Simulation summary

DFT-r2SCAN predicts that Rb4IrO5 in I4 has a mean Bader charge (Rb) of 0.84 e, a mean Bader charge (Ir) of 2.06 e and a mean Bader charge (O) of -1.08 e. r2SCAN+rVV10 predicts that TlOsOCl4 in C2/m has a mean Bader charge (Tl) of 0.79 e, a mean Bader charge (Os) of 1.95 e, a mean Bader charge (O) of -0.91 e and a mean Bader charge (Cl) of -0.46 e. DFT-r2SCAN predicts that LaFeN3 in P-1 has a mean Bader charge (La) of 1.93 e, a mean Bader charge (Fe) of 1.11 e and a mean Bader charge (N) of -1.02 e. DFT-r2SCAN predicts that Ni2Te3 in R-3c has a mean Bader charge (Ni) of 0.11 e and a mean Bader charge (Te) of -0.07 e.